formula; space group; method; remark; result
Mn2IrAl; F-43m; MACE-MPA-0 (machine-learned potential); -; "isotropic shear modulus μ (Hill approximation) 65.26 GPa; polycrystalline Young's modulus (Hill) 171.1 GPa; elastic stiffness constant C11 187.7 GPa; elastic stiffness constant C12 132.1 GPa; elastic stiffness constant C44 114.1 GPa; isotropic Poisson ratio (VRH) 0.311"
Ru2GeSi; Fm-3m; PET-OMat-S (machine-learned potential); -; "isotropic shear modulus μ (Hill approximation) 95.32 GPa; polycrystalline Young's modulus (Hill) 250.6 GPa; elastic stiffness constant C11 440.9 GPa; elastic stiffness constant C12 117.8 GPa; elastic stiffness constant C44 65.97 GPa; isotropic Poisson ratio (VRH) 0.315"
Ni3Cu5; Cmmm; GGA-PBEsol; -; "isotropic shear modulus μ (Hill approximation) 68.46 GPa; polycrystalline Young's modulus (Hill) 183.6 GPa; isotropic Poisson ratio (VRH) 0.341; aggregate compressional wave velocity V_P 5.489 km s⁻¹; aggregate shear-wave velocity V_S 2.698 km s⁻¹; θ_D from elastic constants 406.8 K"
YSc3Rh4Te4; P-43m; MACE-MPA-0+D3(BJ) (machine-learned potential); -; "isotropic shear modulus μ (Hill approximation) 52.63 GPa; polycrystalline Young's modulus (Hill) 139.7 GPa; maximum phonon frequency at Γ (simulation cell) 213.8 cm^-1; ΔH_mix relative to ScRhTe (F-43m) and YRhTe (F-43m) 7.208 meV per atom; isotropic Poisson ratio (VRH) 0.327; aggregate compressional wave velocity V_P 5.168 km s⁻¹"
Ti2VN3; P21/m; PET-OMAD-S (machine-learned potential); -; "isotropic shear modulus μ (Hill approximation) 141.2 GPa; polycrystalline Young's modulus (Hill) 360.9 GPa; isotropic Poisson ratio (VRH) 0.278; aggregate compressional wave velocity V_P 8.901 km s⁻¹; aggregate shear-wave velocity V_S 4.935 km s⁻¹; θ_D from elastic constants 786.5 K"
Y2Ga2ICl7; P1; r2SCAN+rVV10; -; "isotropic shear modulus μ (Hill approximation) 4.72 GPa; polycrystalline Young's modulus (Hill) 12.13 GPa; maximum phonon frequency at Γ (simulation cell) 287.8 cm^-1; ΔH_mix relative to YGaI4 (C2/m) and YGaCl4 (C2/m) 4.191 meV per atom; isotropic Poisson ratio (VRH) 0.285"
Ba2Sr2Se3Te; I4/mmm; vdW-DF-C09; -; "isotropic shear modulus μ (Hill approximation) 25.20 GPa; polycrystalline Young's modulus (Hill) 63.15 GPa; elastic stiffness constant C11 102.2 GPa; elastic stiffness constant C12 10.09 GPa; elastic stiffness constant C13 12.79 GPa; elastic stiffness constant C33 107.7 GPa"
SnGeSiC7; Cm; PET-MAD-S 1.6 (machine-learned potential); -; "isotropic shear modulus μ (Hill approximation) 171.4 GPa; polycrystalline Young's modulus (Hill) 414.3 GPa; maximum phonon frequency at Γ (simulation cell) 1081 cm^-1; ΔH_mix relative to SnGeSi8 (Cm) and SnGeC8 (Cm) -116.8 meV per atom; isotropic Poisson ratio (VRH) 0.209; aggregate compressional wave velocity V_P 9.403 km s⁻¹"
Ag3GaAl2; Pmmn; PET-OMAD-S (machine-learned potential); -; "isotropic shear modulus μ (Hill approximation) 36.51 GPa; polycrystalline Young's modulus (Hill) 97.17 GPa; isotropic Poisson ratio (VRH) 0.331; aggregate compressional wave velocity V_P 4.342 km s⁻¹; aggregate shear-wave velocity V_S 2.183 km s⁻¹; θ_D from elastic constants 288.3 K"
Nb2CoSi2; C2/m; MACE-MPA-0 (machine-learned potential); -; "isotropic shear modulus μ (Hill approximation) 106.1 GPa; polycrystalline Young's modulus (Hill) 276.2 GPa; isotropic Poisson ratio (VRH) 0.301; aggregate compressional wave velocity V_P 7.284 km s⁻¹; aggregate shear-wave velocity V_S 3.883 km s⁻¹; θ_D from elastic constants 533.3 K"
Hf9Ti3Ga4N2; I4mm; PET-OMAD-S (machine-learned potential); -; "isotropic shear modulus μ (Hill approximation) 46.88 GPa; polycrystalline Young's modulus (Hill) 125.0 GPa; maximum phonon frequency at Γ (simulation cell) 578.7 cm^-1; ΔH_mix relative to Ti6Ga2N (P4/mmm) and Hf6Ga2N (P4/mmm) 1.675 meV per atom; isotropic Poisson ratio (VRH) 0.333; aggregate compressional wave velocity V_P 4.083 km s⁻¹"
Ba3WO6; P21/c; GGA-PBEsol; -; "isotropic shear modulus μ (Hill approximation) 32.06 GPa; polycrystalline Young's modulus (Hill) 87.29 GPa; isotropic Poisson ratio (VRH) 0.361"
PbFe2HfO6; Pmn21; MACE-MPA-0 (machine-learned potential); not the ground state; "isotropic shear modulus μ (Hill approximation) 61.15 GPa; polycrystalline Young's modulus (Hill) 162.7 GPa; isotropic Poisson ratio (VRH) 0.330; aggregate compressional wave velocity V_P 5.434 km s⁻¹; aggregate shear-wave velocity V_S 2.735 km s⁻¹; θ_D from elastic constants 398.2 K"
LaYRhCu; F-43m; PET-OMAD-S (machine-learned potential); -; "isotropic shear modulus μ (Hill approximation) 19.47 GPa; polycrystalline Young's modulus (Hill) 54.13 GPa; elastic stiffness constant C11 112.4 GPa; elastic stiffness constant C12 67.12 GPa; elastic stiffness constant C44 17.60 GPa; isotropic Poisson ratio (VRH) 0.390"
Mg4TeS3; Amm2; HSE; -; "isotropic shear modulus μ (Hill approximation) 11.59 GPa; polycrystalline Young's modulus (Hill) 32.11 GPa; isotropic Poisson ratio (VRH) 0.385; aggregate compressional wave velocity V_P 4.921 km s⁻¹; aggregate shear-wave velocity V_S 2.129 km s⁻¹; θ_D from elastic constants 241.5 K"
Mg2Y2AgAu3; I4mm; MACE-MPA-0 (machine-learned potential); -; "isotropic shear modulus μ (Hill approximation) 27.92 GPa; polycrystalline Young's modulus (Hill) 72.66 GPa; maximum phonon frequency at Γ (simulation cell) 206.1 cm^-1; ΔH_mix relative to MgYAu2 (P4/mmm) and MgYAg2 (P4/mmm) -7.348 meV per atom; isotropic Poisson ratio (VRH) 0.301; aggregate compressional wave velocity V_P 3.276 km s⁻¹"
Hf2TeSe; Pc; PET-OMat-S (machine-learned potential); -; "isotropic shear modulus μ (Hill approximation) 61.58 GPa; polycrystalline Young's modulus (Hill) 157.4 GPa; maximum phonon frequency at Γ (simulation cell) 217.2 cm^-1; ΔH_mix relative to HfSe (I41md) and HfTe (I41md) 55.18 meV per atom; isotropic Poisson ratio (VRH) 0.278; aggregate compressional wave velocity V_P 4.306 km s⁻¹"
Pd3PtNi6; Pm; EAM (force field); -; "isotropic shear modulus μ (Hill approximation) 48.64 GPa; polycrystalline Young's modulus (Hill) 133.2 GPa; maximum phonon frequency at Γ (simulation cell) 273.4 cm^-1; ΔH_mix relative to Pt2Ni3 (Pm) and Pd2Ni3 (Pm) 21.19 meV per atom; isotropic Poisson ratio (VRH) 0.369; aggregate compressional wave velocity V_P 4.524 km s⁻¹"
Cd4Zn4Te3S5; Cm; PET-MAD-S 1.6+D3(BJ) (machine-learned potential); -; "isotropic shear modulus μ (Hill approximation) 19.59 GPa; polycrystalline Young's modulus (Hill) 52.72 GPa; maximum phonon frequency at Γ (simulation cell) 312.1 cm^-1; ΔH_mix relative to CdZnTe2 (P3m1) and CdZnS2 (P3m1) 33.56 meV per atom; isotropic Poisson ratio (VRH) 0.346; aggregate compressional wave velocity V_P 4.009 km s⁻¹"
Pd4Pt2CoAl2; Cm; PET-OMat-S (machine-learned potential); -; "isotropic shear modulus μ (Hill approximation) 50.75 GPa; polycrystalline Young's modulus (Hill) 138.3 GPa; maximum phonon frequency at Γ (simulation cell) 320.9 cm^-1; ΔH_mix relative to Pd6CoAl2 (Fmmm) and Pt6CoAl2 (Fmmm) -8.772 meV per atom; isotropic Poisson ratio (VRH) 0.363; aggregate compressional wave velocity V_P 4.471 km s⁻¹"
chalcopyrite ZnSiP2; -; r²SCAN; -; "isotropic shear modulus μ (Hill approximation) 60.36 GPa; polycrystalline Young's modulus (Hill) 149.3 GPa; elastic stiffness constant C11 150.7 GPa; elastic stiffness constant C12 63.19 GPa; elastic stiffness constant C13 68.41 GPa; elastic stiffness constant C33 149.2 GPa"
NaAcPb2S4; I4/mmm; PET-OMat-S (machine-learned potential); -; "isotropic shear modulus μ (Hill approximation) 25.61 GPa; polycrystalline Young's modulus (Hill) 65.17 GPa; elastic stiffness constant C11 119.0 GPa; elastic stiffness constant C12 19.24 GPa; elastic stiffness constant C13 18.14 GPa; elastic stiffness constant C33 85.68 GPa"
Ag2Au7Cu; Pm; PET-OMat-S (machine-learned potential); -; "isotropic shear modulus μ (Hill approximation) 16.95 GPa; polycrystalline Young's modulus (Hill) 48.60 GPa; maximum phonon frequency at Γ (simulation cell) 177.2 cm^-1; isotropic Poisson ratio (VRH) 0.434; aggregate compressional wave velocity V_P 3.023 km s⁻¹; aggregate shear-wave velocity V_S 1.034 km s⁻¹"
Rb4Cd4O2SeS3; P1; MACE-MPA-0 (machine-learned potential); -; "isotropic shear modulus μ (Hill approximation) 11.76 GPa; polycrystalline Young's modulus (Hill) 30.04 GPa; maximum phonon frequency at Γ (simulation cell) 520.5 cm^-1; ΔH_mix relative to Rb2Cd2OSe2 (C2/m) and Rb2Cd2OS2 (C2/m) 0.153 meV per atom; isotropic Poisson ratio (VRH) 0.278; aggregate compressional wave velocity V_P 2.944 km s⁻¹"
MgLaPt4Al2; R-3m; PET-OMAD-S (machine-learned potential); -; "isotropic shear modulus μ (Hill approximation) 37.93 GPa; polycrystalline Young's modulus (Hill) 103.3 GPa; elastic stiffness constant C11 205.8 GPa; elastic stiffness constant C12 121.8 GPa; elastic stiffness constant C13 81.73 GPa; elastic stiffness constant C33 160.0 GPa"
Ba3SrO4; Amm2; MACE-MPA-0 (machine-learned potential); -; "isotropic shear modulus μ (Hill approximation) 12.75 GPa; polycrystalline Young's modulus (Hill) 35.24 GPa; maximum phonon frequency at Γ (simulation cell) 391.8 cm^-1; isotropic Poisson ratio (VRH) 0.382; aggregate compressional wave velocity V_P 3.949 km s⁻¹; aggregate shear-wave velocity V_S 1.726 km s⁻¹"
HfZrCN; P3m1; PET-OMat-S (machine-learned potential); -; "isotropic shear modulus μ (Hill approximation) 156.6 GPa; polycrystalline Young's modulus (Hill) 383.9 GPa; elastic stiffness constant C11 442.1 GPa; elastic stiffness constant C12 128.1 GPa; elastic stiffness constant C13 135.5 GPa; elastic stiffness constant C33 417.4 GPa"
MnAlSi; I4mm; SevenNet-0 (machine-learned potential); -; "isotropic shear modulus μ (Hill approximation) 54.57 GPa; polycrystalline Young's modulus (Hill) 146.9 GPa; elastic stiffness constant C11 181.1 GPa; elastic stiffness constant C12 150.2 GPa; elastic stiffness constant C13 125.4 GPa; elastic stiffness constant C33 288.3 GPa"
Ba2SrTaO6; C2/m; SevenNet-0 (machine-learned potential); -; "isotropic shear modulus μ (Hill approximation) 27.94 GPa; polycrystalline Young's modulus (Hill) 75.56 GPa; isotropic Poisson ratio (VRH) 0.352; aggregate compressional wave velocity V_P 4.415 km s⁻¹; aggregate shear-wave velocity V_S 2.110 km s⁻¹; θ_D from elastic constants 275.2 K"
Fr2GeAs2; Ibam; PET-MAD-S 1.6 (machine-learned potential); -; "isotropic shear modulus μ (Hill approximation) 8.47 GPa; polycrystalline Young's modulus (Hill) 21.62 GPa; isotropic Poisson ratio (VRH) 0.277; aggregate compressional wave velocity V_P 2.165 km s⁻¹; aggregate shear-wave velocity V_S 1.203 km s⁻¹; θ_D from elastic constants 118.7 K"
MgIr2Zn6; R-3m; PET-OMat-S (machine-learned potential); -; "isotropic shear modulus μ (Hill approximation) 58.83 GPa; polycrystalline Young's modulus (Hill) 153.1 GPa; elastic stiffness constant C11 220.4 GPa; elastic stiffness constant C12 105.1 GPa; elastic stiffness constant C13 65.09 GPa; elastic stiffness constant C33 244.7 GPa"
Sr7CaRu4Ga4; R3m; PET-OMAD-S (machine-learned potential); -; "isotropic shear modulus μ (Hill approximation) 18.80 GPa; polycrystalline Young's modulus (Hill) 48.99 GPa; elastic stiffness constant C11 76.44 GPa; elastic stiffness constant C12 44.78 GPa; elastic stiffness constant C13 17.92 GPa; elastic stiffness constant C33 66.56 GPa"